NO on θ-TaN(0001), clean Ta-terminated slab, molecular adsorption, coverage 1.12 nm⁻² by r²SCAN+rVV10 (remark: the surface is metastable, as it has a lower form; at best metastable, as a reacted form is lower in r2SCAN+rVV10) => d_min(O_ads-Ta_surf) 2.21 Å, d_min(N_ads-Ta_surf) 1.99 Å, largest-magnitude change in N-O bond length on adsorption (signed) 0.256 Å